{"compound": "Li2MgPtTi2O8", "space_group": "P43212", "method": "HSE06", "computed electronic band gap [eV]": 4.0}
{"compound": "sulvanite-type Cu3TaSe4", "space_group": "P-43m", "system": "As on Se's site", "method": "r2SCAN, against HSE06's band edges", "EC − ED [eV]": 2.20}
{"compound": "CuIn2PS2", "space_group": "I-4m2", "method": "r2SCAN", "volume [Å³ per atom]": 23}
{"compound": "Y16MnGa15O48", "space_group": "P-1", "method": "r2SCANh", "computed electronic band gap [eV]": 2.4}
{"compound": "cubic Na7O6P", "space_group": "P213, #198", "method": "r2SCAN", "magnetization M [μB per atom]": 0.0}
{"compound": "monoclinic O9Sr3Y4", "space_group": "C2/m, #12", "method": "HSE06", "computed Eg^dir [eV]": 4.85, "density [g cm⁻³]": 5.23, "formation energy with respect to competing phases [meV atom⁻¹]": 38}
{"compound": "Ba2CoSi", "space_group": "R3m", "method": "r2SCAN", "modulus of rigidity (G) [GPa]": 7, "Young's modulus E [GPa]": 17}
{"compound": "rhombohedral Ca2F2MgSe2", "space_group": "R-3m, #166", "system": "(01-15)-oriented surface", "method": "r2SCAN", "surface energy [J/m^2]": 0.4}